According to MS1, a Pb atom occupying a Zn lattice site (PbZn) (site 2 of 2) in monoclinic zinc diarsenide (1-in-8 replacement) (remark: doubtful: it includes the strain energy of another functional's geometry) has an energy of substitution of 1.5 eV.

According to r2SCAN+SOC, a Bi atom occupying a Sn lattice site (BiSn) (site 1 of 3) in LaPtSn$_{2}$ (No. 11) (1-in-16 replacement) (remark: doubtful: it includes the strain energy of another functional's geometry) has an energy of substitution of 0.5 eV.

At the GGA-PBEsol level, an Au atom occupying a Co lattice site (AuCo) (site 2 of 2) in Hf$_{3}$Zr$_{3}$Co$_{4}$Si$_{6}$ (No. 38) (1-in-12 replacement) shows an energy of substitution of 0.9 eV.

According to HSE, an In atom occupying a Ga lattice site (InGa) in SrGaSi (No. 187) (1-in-8 replacement) has an energy of substitution of 0.6 eV.